First-principles data

In1 Ru4 Sc5(101) surface (P4/mmm), 6.3 Å thick film by r2SCAN+rVV10 => surface energy 2.26 J/m2
Al3 Nb2 Ru1(10$\bar{1}$0) surface (P6$_3$/mmc), 4.5 Å thick film by DFT-PBEsol => surface energy 2.01 J/m2
CoPdNi (C2/m), (100) surface, 15.9 Å film by r2SCAN+rVV10 => surface energy 2.26 J/m2
Ba1 In5 Rh2(010) surface (Immm), 7.8 Å thick film by hybrid DFT (HSE06) (remark: doubtful: it includes the strain energy of another functional's geometry) => surface energy 0.86 J/m2
Ni1 Pd1 Sn1(10$\bar{1}$0) surface (P$\bar{6}$2m), 6.1 Å thick film by DFT (r2SCAN) => surface energy 1.45 J/m2
O7 Ti2 V2(010) surface (C2/m), 12.8 Å thick film by r2SCAN+D3(BJ)-ATM (remark: doubtful: it includes the strain energy of another functional's geometry) => surface energy 1.35 J/m2
WFe2Ni (I-4m2), (100) surface, 7.2 Å film by r2SCAN+rVV10 (remark: doubtful: it includes the strain energy of another functional's geometry) => surface energy 3.24 J/m2
Al1 As1 In1 Sb1(110) surface (Pmn2$_1$), 7.5 Å thick film by DFT (LDA) (remark: doubtful: it includes the strain energy of another functional's geometry) => surface energy 0.59 J/m2